DFT results

r2SCAN+U+rVV10 predicts that manganese ferrite (MnFe2O4) (space group P3m1) has a shear modulus of 42 GPa and an E-modulus of 114 GPa.